Computed values

* clean Al(111), reaction Ta(NMe2)5 → Ta(NMe2)4* + NMe2* (dissociative adsorption), 1.10 nm² supercell: r2SCAN+rVV10 zero-point correction to the adsorption energy before reaction 0.00 eV
* Si(100)-(2×1), with one H on each dimer atom, surface Si atom (bonded to 3 Si, and to Sb of the adsorbate; level with the adsorbate-free surface's top heavy atom) beside the adsorbed product of the step Si-H* + Sb(OEt)3 → Si-Sb(OEt)2* + EtOH, coverage 0.85 per nm²: r2SCAN on r2SCAN+rVV10 geometries (remark: the product may have lower forms; less sure, as electrons probably drifted into a level that the hole pulls down) Bader charge of Si (with the core hole, counting its charge) -1.27 e
* Ti substituting for Ru at the Σ7 (321)[-111] symmetric tilt grain boundary in CsCl-type RuAl, one solute atom per 1.00 nm²: r2SCAN (remark: not checked against measurements; the host has moments that may be an artifact) Rice-Wang change in the work of separation per solute atom (negative if embrittling) (solute at its most stable site on either fracture surface) -0.24 eV, change in the work of separation per area (solute at its most stable site on either fracture surface) -0.04 J/m², free-surface segregation energy from a substitutional site in bulk RuAl (negative if bound) (solute at its most stable site on either fracture surface) -0.85 eV
* intermediate in the aqueous cleavage of the Si-Si bond of SiH2(SiH3)-SiH3 (a cluster model of silicon) by F⁻, no further explicit waters, etchant at 1 mol/L, associative path; at this point: adduct: ωB97M-V/SMD//B3LYP-D4 Si-Si Wiberg bond order (bond to the leaving group) 0.78, intrinsic atomic orbital charge on the central Si 0.59 e, intrinsic atomic orbital charge on the leaving Si 0.14 e, Si-F Wiberg bond order (new bond) 0.34
* amorphous phase of In-Ga-Zn-O with 2:1:3 cation stoichiometry, O atom (bonded to 2 In and 2 Zn; 2.62 Å from the defect) at interstitial H (charge +1; as a hydroxyl; nearest metals In at 2.6 Å, Ga at 2.6 Å, In at 2.7 Å, In at 3.1 Å and In at 3.2 Å): r2SCAN (remark: not checked against measurements; a learned potential made the glass; includes a lasting rearrangement of the glass; without the cell's charged background, about 0.2 eV higher per unit of positive charge; with the core hole its sign may differ) initial-state O 1s binding-energy shift (relative to its element's mean in the defect-free film) 0.08 eV, initial-state O 1s binding-energy shift (relative to the same atom without the defect) -0.15 eV
* α-cristobalite SiO2(101) with 4.9 single silanols per nm², reaction O-SiHCl2* + O3 → O-SiCl2(OOOH)* (oxidant's insertion; following O-H* + SiHCl3 → O-SiHCl2* + HCl; the grafted Si is bonded to one O of the surface), 1.63 nm² cell: transition-state theory on RPBE//r2SCAN+rVV10 (remark: not checked against measurements; its electronic state is in doubt; one determinant describes ozone poorly) log10 of the rate of crossing the barrier in s⁻¹ (from the gas at 1 Torr, per free site, 100 °C) -4.3, log10 of the rate of crossing the barrier in s⁻¹ (from the gas at 1 Torr, per free site, 200 °C) -2.9, log10 of the rate of crossing the barrier in s⁻¹ (from the gas at 1 Torr, per free site, 300 °C) -2.0, log10 of the rate of crossing the barrier in s⁻¹ (from the gas at 1 Torr, per free site, 400 °C) -1.3
* amorphous phase of In-Ga-Zn-O with 10:1:1 cation stoichiometry, O atom (bonded to 3 In and 1 Ga; 2.75 Å from the defect) at interstitial H (charge -1; as a hydroxyl; nearest metals Ga at 2.5 Å, In at 2.7 Å, In at 2.9 Å, In at 2.9 Å and In at 2.9 Å): HSE06 on r2SCAN geometries (remark: such values missed their lab check; a learned potential made the glass; metals trap two of the electrons, and in HSE06 such forms are almost never as stable as charge +1; the sign means little, as η is near 1) quadrupole coupling C_Q of ¹⁷O -2.58 MHz
* a-In-Ga-O (cation ratio In:Ga = 1:1), Ga atom (bonded to 5 O; 3.45 Å from the defect) at interstitial H (charge -1; as H on metal; nearest metals In at 1.8 Å, In at 2.1 Å, Ga at 2.7 Å, In at 3.2 Å and Ga at 3.4 Å): r2SCAN (remark: not checked against measurements; a learned potential made the glass; usually not the lowest form at this charge; includes a lasting rearrangement of the glass; without the cell's charged background, about 0.2 eV higher per unit of positive charge; with the core hole its sign may differ) initial-state Ga 1s binding-energy shift (relative to its element's mean in the defect-free film) -0.38 eV, initial-state Ga 1s binding-energy shift (relative to the same atom without the defect) 0.02 eV
* [Cu(C3H4N2)2(OH)(H2O)2]⁺ cation in water, square pyramidal, doublet, ligand bound by 2 ring N, protonated at ring N ×2; ligand, in any protonation state: pyrazole: B3LYP-D4/C-PCM with 12 explicit outer waters mean bond length from Cu to the ligand's ring N 2.018 Å, mean bond length from Cu to hydroxide 1.934 Å, mean bond length from Cu to water 2.224 Å, number of hydrogen bonds donated to the outer waters 7, number of hydrogen bonds accepted from the outer waters 3
* amorphous In-Ga-Zn oxide (In:Ga:Zn = 5:1:3), O atom (bonded to 2 Ga and 2 Zn; 3.05 Å from the defect) at an O vacancy (charge 0; the missing O was bonded to 3 In and 1 Zn; nearest metals Zn at 1.7 Å, In at 2.0 Å, In at 2.2 Å, In at 2.8 Å and Zn at 3.0 Å): LAK on r2SCAN geometries (remark: such values missed their lab check; a learned potential made the glass; it may ionize in a larger cell) quadrupole coupling C_Q of ¹⁷O 1.73 MHz
* low-density a-InGaZnO4 (ρ = 4.75 g/cm³), H atom (neighbours Zn at 1.73 Å (which has 3 O), In at 1.87 Å (3 O); nearest O at 2.65 and 2.69 Å) at an O vacancy with one H 4.3 Å away (charge +1; as H on metal; the missing O was bonded to 2 In and 1 Ga; the metals nearest to the vacant site are Ga at 1.9 Å, In at 2.4 Å, In at 2.9 Å, Zn at 3.3 Å and Zn at 4.0 Å): LAK on r2SCAN geometries (remark: such values missed their lab check, which had only other elements; a learned potential made the glass) quadrupole coupling C_Q of ²H 0.052 MHz, field-gradient asymmetry η 0.55
* CH2CH2OH adsorbed on the Mo(110) surface with 2.3 preadsorbed Cp ligands per nm², supercell area of 1.75 nm²: r2SCAN+rVV10//rev-vdW-DF2 (remark: the same calculation in rev-vdW-DF2 missed its lab check on clean surfaces; the clean surface was searched harder than the layer; the clean surface's cell may differ in width) change in adsorption energy from the clean surface (positive if weaker) 0.37 eV